formula; symmetry; case; method; ρ [g/cm³]; average nearest-neighbour interatomic distance [angstrom]; smallest first-neighbour distance of cobalt [angstrom]; d_max from Co to its first coordination shell [angstrom]; out-of-plane strain ε⊥ for the (001) orientation [%]
TiCo; Pm-3m; +0.75% biaxial strain in the (001) plane; GGA-PBEsol; 6.962; 2.548; 2.548; 2.548; -0.929